TiVO4 (Pmma), (100) surface, 3.8 Å film
functional: DFT (PBEsol)
remark: doubtful: the result may have an error that comes from the set-up or the analysis
largest atomic spin magnetic moment: 0.487 Bohr magnetons